Fe₃Co₆Ni₄Pd₂ [Cm] / GGA-PBEsol / net spin moment 1.39 μB per atom
PrAlH₆ [R3̄m], (112̄0)-oriented surface, 12.6 Å film / r²SCAN / net spin moment 0.25 μB per atom
Co₂TeO₃Cl₂ [P2₁/m], two-dimensional (2D) nanosheet, 2 layers / rVV10 / net spin moment 0.75 μB per atom
CoNi₂Cu₂ [P3̄m1], (101̄0)-oriented surface, 8.6 Å film / vdW-DF-cx / net spin moment 0.59 μB per atom